Computed values

ωB97M-V//PBE0-D3(BJ) gives the gas-phase reaction Rh(acac)(C2H4)2 → Rh(C2H4)2 + acac (acac: acetylacetonato) (remark: not checked against measurements; unsure, as CCSD(T) disagrees) a bond dissociation enthalpy at 298 K of 351.1 kJ mol⁻¹, a Gibbs free energy of reaction at 298 K and 1 bar of 284 kJ mol⁻¹, a Gibbs free energy of reaction at 500 K and 1 bar of 238 kJ mol⁻¹ and a Gibbs free energy of reaction at 700 K and 1 bar of 192 kJ mol⁻¹.
ωB97M(2)//PBE0-D3(BJ) predicts that the gas-phase reaction Pd(CO)4 → Pd(CO)3 + CO (remark: not checked against measurements) has a bond dissociation enthalpy at 298 K of 51.6 kJ mol⁻¹.
ωB97M-V//PBE0-D3(BJ) gives the gas-phase reaction WF2 → WF + F (remark: spin-orbit coupling is treated only roughly; a ground state's spin is unsure) a bond dissociation enthalpy at 298 K of 610.6 kJ mol⁻¹, a Gibbs free energy of reaction at 298 K and 1 bar of 568 kJ mol⁻¹, a Gibbs free energy of reaction at 500 K and 1 bar of 537 kJ mol⁻¹ and a Gibbs free energy of reaction at 700 K and 1 bar of 506 kJ mol⁻¹.
ωB97M(2)//PBE0-D3(BJ) gives the gas-phase reaction AlMe2(iBu) → AlMe2 + iBu (remark: not checked against measurements) a bond dissociation enthalpy at 298 K of 335.0 kJ mol⁻¹.
ωB97M(2)//PBE0-D3(BJ) predicts that the gas-phase reaction Zn(triaz)2 → Zn(triaz) + triaz (triaz: 1,3-diisopropyltriazenido) (remark: not checked against measurements) has a bond dissociation enthalpy at 298 K of 371.7 kJ mol⁻¹.
r²SCAN-D4//PBE0-D3(BJ) predicts that the gas-phase reaction BiMe2(NH2) → BiMe2 + NH2 (remark: not checked against measurements) has a bond dissociation enthalpy at 298 K of 220.7 kJ mol⁻¹.
r²SCAN-D4//PBE0-D3(BJ) predicts that the gas-phase reaction GaHF2 → GaHF + F (remark: not checked against measurements) has a bond dissociation enthalpy at 298 K of 523.8 kJ mol⁻¹.
CCSD(T)//PBE0-D3(BJ) predicts that the gas-phase reaction SbCl3(SMe2) → SbCl3 + Me2S (remark: not checked against measurements) has a bond dissociation enthalpy at 298 K of 36.7 kJ mol⁻¹.
PBE0-D3(BJ) predicts that the gas-phase reaction Ti(NMe2)2(OH)2 → Ti(NMe2)(OH)2 + NMe2 (remark: not checked against measurements) has a bond dissociation enthalpy at 298 K of 287.4 kJ mol⁻¹ and a reaction entropy ΔS_r (298 K, 1 bar) of 184 J/(mol K).
ωB97M(2)//PBE0-D3(BJ) gives the gas-phase reaction Si(iBu)Cl3 → SiCl3 + iBu a bond dissociation enthalpy at 298 K of 389.2 kJ mol⁻¹.
r²SCAN-D4//PBE0-D3(BJ) gives the gas-phase reaction ReI6 → ReI5 + I (remark: the functionals disagree widely; a species has a lower, rearranged form) a bond dissociation enthalpy at 298 K of 45.8 kJ mol⁻¹.
r²SCAN-D4//PBE0-D3(BJ) gives the gas-phase reaction WOCl4(OH2) → WOCl4 + H2O (remark: this method missed its lab check) a bond dissociation enthalpy at 298 K of 57.4 kJ mol⁻¹.
r²SCAN-D4//PBE0-D3(BJ) gives the gas-phase reaction SiH3(OEt) → SiH2(OEt) + H a bond dissociation enthalpy at 298 K of 367.2 kJ mol⁻¹.
ωB97M(2)//PBE0-D3(BJ) predicts that the gas-phase reaction BH2I → BH2 + I (remark: not checked against measurements) has a bond dissociation enthalpy at 298 K of 362.0 kJ mol⁻¹.
PBE0-D3(BJ) predicts that the gas-phase reaction BMe2Et → BMeEt + Me (remark: not checked against measurements) has a bond dissociation enthalpy at 298 K of 420.6 kJ mol⁻¹ and a reaction entropy ΔS_r (298 K, 1 bar) of 168 J/(mol K).
ωB97M(2)//PBE0-D3(BJ) gives the gas-phase reaction BH2(NEtMe) → BH(NEtMe) + H (remark: not checked against measurements) a bond dissociation enthalpy at 298 K of 445.8 kJ mol⁻¹.
ωB97M(2)//PBE0-D3(BJ) predicts that the gas-phase reaction PHMe2 → PMe2 + H has a bond dissociation enthalpy at 298 K of 336.5 kJ mol⁻¹.
r²SCAN-D4//PBE0-D3(BJ) gives the gas-phase reaction Ru(CO)4(NMe3) → Ru(CO)4 + NMe3 (remark: this method missed its lab check) a bond dissociation enthalpy at 298 K of 111.7 kJ mol⁻¹.
ωB97M-V//PBE0-D3(BJ) predicts that the gas-phase reaction Ga(NH2)(NMe2)2 → Ga(NH2)(NMe2) + NMe2 (remark: not checked against measurements) has a bond dissociation enthalpy at 298 K of 309.7 kJ mol⁻¹, a Gibbs free energy of reaction at 298 K and 1 bar of 251 kJ mol⁻¹, a Gibbs free energy of reaction at 500 K and 1 bar of 211 kJ mol⁻¹ and a Gibbs free energy of reaction at 700 K and 1 bar of 171 kJ mol⁻¹.
ωB97M-V//PBE0-D3(BJ) predicts that the gas-phase reaction ZrF → Zr + F (remark: not checked against measurements; a ground state's spin is unsure; spin-orbit coupling is treated only roughly) has a bond dissociation enthalpy at 298 K of 615.1 kJ mol⁻¹, a Gibbs free energy of reaction at 298 K and 1 bar of 585 kJ mol⁻¹, a Gibbs free energy of reaction at 500 K and 1 bar of 564 kJ mol⁻¹ and a Gibbs free energy of reaction at 700 K and 1 bar of 542 kJ mol⁻¹.
ωB97M-V//PBE0-D3(BJ) predicts that the gas-phase reaction Al(NMe2)2(OiPr) → Al(NMe2)2 + OiPr (remark: not checked against measurements) has a bond dissociation enthalpy at 298 K of 495.8 kJ mol⁻¹, a Gibbs free energy of reaction at 298 K and 1 bar of 440 kJ mol⁻¹, a Gibbs free energy of reaction at 500 K and 1 bar of 399 kJ mol⁻¹ and a Gibbs free energy of reaction at 700 K and 1 bar of 359 kJ mol⁻¹.
CCSD(T)//PBE0-D3(BJ) predicts that the gas-phase reaction TiCl3(NMe2) → TiCl3 + NMe2 (remark: not checked against measurements) has a bond dissociation enthalpy at 298 K of 321.5 kJ mol⁻¹.
ωB97M-V//PBE0-D3(BJ) predicts that the gas-phase reaction TaF4(OtBu) → TaF4 + OtBu (remark: not checked against measurements) has a bond dissociation enthalpy at 298 K of 452.2 kJ mol⁻¹, a Gibbs free energy of reaction at 298 K and 1 bar of 398 kJ mol⁻¹, a Gibbs free energy of reaction at 500 K and 1 bar of 359 kJ mol⁻¹ and a Gibbs free energy of reaction at 700 K and 1 bar of 319 kJ mol⁻¹.
ωB97M-V//PBE0-D3(BJ) gives the gas-phase reaction Mg(CF3)2 → Mg(CF3) + CF3 (remark: not checked against measurements) a bond dissociation enthalpy at 298 K of 276.8 kJ mol⁻¹, a Gibbs free energy of reaction at 298 K and 1 bar of 229 kJ mol⁻¹, a Gibbs free energy of reaction at 500 K and 1 bar of 194 kJ mol⁻¹ and a Gibbs free energy of reaction at 700 K and 1 bar of 159 kJ mol⁻¹.
ωB97M(2)//PBE0-D3(BJ) predicts that the gas-phase reaction Rh(Me-amd)(CO)2 → Rh(Me-amd)(CO) + CO (Me-amd: N,N'-dimethylacetamidinato) (remark: not checked against measurements) has a bond dissociation enthalpy at 298 K of 221.9 kJ mol⁻¹.
PBE0-D3(BJ) predicts that the gas-phase reaction RhCp(CO)(PH3) → RhCp(CO) + PH3 (remark: not checked against measurements; a ground state's spin is unsure) has a bond dissociation enthalpy at 298 K of 204.1 kJ mol⁻¹ and a reaction entropy ΔS_r (298 K, 1 bar) of 155 J/(mol K).
ωB97M-V//PBE0-D3(BJ) predicts that the gas-phase reaction TiCl4(C2H4) → TiCl4 + C2H4 (remark: not checked against measurements; a ligand is only loosely held) has a bond dissociation enthalpy at 298 K of 6.2 kJ mol⁻¹, a Gibbs free energy of reaction at 298 K and 1 bar of -24 kJ mol⁻¹, a Gibbs free energy of reaction at 500 K and 1 bar of -48 kJ mol⁻¹ and a Gibbs free energy of reaction at 700 K and 1 bar of -73 kJ mol⁻¹.
ωB97M-V//PBE0-D3(BJ) predicts that the gas-phase reaction W(CO)5(thf) → W(CO)4(thf) + CO (thf: tetrahydrofuran) (remark: this method missed its lab check) has a bond dissociation enthalpy at 298 K of 149.0 kJ mol⁻¹, a Gibbs free energy of reaction at 298 K and 1 bar of 105 kJ mol⁻¹, a Gibbs free energy of reaction at 500 K and 1 bar of 73 kJ mol⁻¹ and a Gibbs free energy of reaction at 700 K and 1 bar of 41 kJ mol⁻¹.
ωB97M(2)//PBE0-D3(BJ) gives the gas-phase reaction BCl2(Me-amd) → BCl2 + Me-amd (Me-amd: N,N'-dimethylacetamidinato) (remark: not checked against measurements) a bond dissociation enthalpy at 298 K of 526.0 kJ mol⁻¹.
PBE0-D3(BJ) predicts that the gas-phase reaction AgCl(C2Me2) → AgCl + butyne (C2Me2: 2-butyne, butyne: 2-butyne) (remark: not checked against measurements) has a bond dissociation enthalpy at 298 K of 117.4 kJ mol⁻¹ and a reaction entropy ΔS_r (298 K, 1 bar) of 137 J/(mol K).
CCSD(T)//PBE0-D3(BJ) predicts that the gas-phase reaction Rh(allyl)(CO)3 → Rh(allyl)(CO)2 + CO (remark: not checked against measurements) has a bond dissociation enthalpy at 298 K of 40.4 kJ mol⁻¹.
ωB97M-V//PBE0-D3(BJ) predicts that the gas-phase reaction SiF4(C2H4) → SiF4 + C2H4 (remark: not checked against measurements; a ligand is only loosely held) has a bond dissociation enthalpy at 298 K of 5.4 kJ mol⁻¹, a Gibbs free energy of reaction at 298 K and 1 bar of -22 kJ mol⁻¹, a Gibbs free energy of reaction at 500 K and 1 bar of -44 kJ mol⁻¹ and a Gibbs free energy of reaction at 700 K and 1 bar of -67 kJ mol⁻¹.